Computed values

Within RPBE//rev-vdW-DF2, NH2(ad) on a Ru(0001) slab preloaded with 1.9 C5H4Et groups per nm² (cell cross-section 1.59 nm^2) (remark: the same calculation in rev-vdW-DF2 missed its lab check on clean surfaces) is found to have a formation energy ΔEf with respect to gaseous NH3 and H2 of 0.11 eV.
F at an interstitial site in amorphous In-Ga-Zn oxide (In:Ga:Zn = 1:3:2 at. ratio) (mean across sites, EF at CBM, reservoir ½F2) was studied in HISS (remark: a learned potential made the glass; not checked against measurements), where its energy required to form the defect in charge state -1 equals -4.04 eV.